Calculated properties

Q: What does r2SCAN+rVV10 give for orthorhombic Sr2MgSbAs (space group Cmc21, No. 36)?
A: The CBM effective mass is 0.36 m0.